First-principles data

compound, symmetry, case, functional, remark, result, measured
V3Mo, #225, -, LAK, -, V/N 14.4 Å³/atom, -
wurtzite BeO, P63mc, +2% uniaxial strain along [1-100], r2SCAN+D3(BJ), -, lowest zone-centre optic mode frequency (negative when imaginary) 339.2 1/cm; mean electronic dielectric constant ε∞ 2.949; isotropically averaged refractive index n(λ → ∞) 1.717, "unstrained BeO (P63mc): electronic permittivity = 3 (optical dielectric constant); unstrained BeO (hexagonal, P63mc): refractive index = 1.719 (293 K)"
PdAgNiSn2, #156, -, DFT-HSE06, -, V/N 18.3 Å³/atom, -
Y4Ge2Br3Cl, Cm, -, rev-vdW-DF2, -, formation enthalpy -1.71 eV per atom, -
MoPAs, #36, -2.25% (001) biaxial strain, DFT-PBEsol, -, V/N 15.0 Å³/atom, -
HfCu3Se2S2, Cmm2, -, DFT-HSE06, doubtful: it relaxed to a cell whose proportions differ from the given one's by over 8%, formation enthalpy -0.67 eV per atom, -
Mg2OS, #8, -, SevenNet-l3i5 (machine-learned potential), -, lowest zone-centre optic mode frequency (negative when imaginary) 80.15 1/cm, -
Ti2TaNb3, Cmmm, -, PET-OMAD-S (machine-learned potential), -, "VRH shear modulus G 12.78 GPa; Young's modulus E in the Hill approximation 37.11 GPa; ν_VRH 0.452; speed of sound (longitudinal, polycrystalline) 4.034 km s⁻¹; polycrystalline shear wave velocity 1.192 km s⁻¹; elastic Debye temperature θD 157.0 K", -
ZrSi2, Cmcm, at 6 GPa, DFT-PBEsol, -, lowest zone-centre optic mode frequency (negative when imaginary) 169.4 1/cm, -
moly disulfide, #166, cell parameters taken from HfS2, DFT (LDA), -, mean density of states in a window of roughly ±0.2 eV centred on EF 0.932 states/eV per atom; Fermi-surface average of vF 1.886 10⁵ m/s; highest spin moment of any atom 0.000 μB, -
ZnIn3AsSe4, #1, -, PET-OMAD-S (machine-learned potential), -, V/N 27.1 Å³/atom, -
BeCd4S2Se3, #44, -, PET-OMat-S (machine-learned potential), -, formation enthalpy -0.62 eV per atom, -
ordered Sn0.5Si2.5C, #38, -, rSCAN, -, formation enthalpy 0.39 eV per atom, -
In5NAs3Sb, #160, at 1 GPa, DFT-r2SCAN, without LO-TO splitting, top zone-centre optical mode 513 1/cm, -
RbNaPtC2, #156, -, DFT-PBEsol, -, K0 45 GPa, -
AlInGa2N2As2, #6, -, PBEsol+D3(BJ), -, theoretical energy band gap 0.00 eV, -
HfSnO4, #65, -, DFT-HSE06, -, V/N 12.2 Å³/atom, -
Ti4Ni4In2BiSb, #82, -, WC, -, V/N 17.3 Å³/atom, -
2H-zinc monosulfide, -, +2.25% [1-100]/[0001] shear strain, vdW-DF3-opt2, -, lowest zone-centre optic mode frequency (negative when imaginary) 67.25 1/cm, -
AgCNS, #160, -, DSH, -, theoretical min. direct gap 5.294 eV, -
InAl4P4As, #160, "ε_[1-100] = -2%, uniaxial", DFT-PBEsol, -, V/N 21.6 Å³/atom, -
Lu3ScSe3O4, Amm2, -, DFT-HSE06, "doubtful: the k-mesh, or the interpolation on it, may be too coarse", theoretical energy band gap 0.93 eV, -
SnSe2, Fdd2, -, SG4, -, theoretical energy band gap 1.39 eV, "SnSe2 (phase not stated): band gap = 1.0 eV (single crystal, indirect)"
CuBiO4, #82, -, mTASK, -, theoretical energy band gap 1.16 eV, -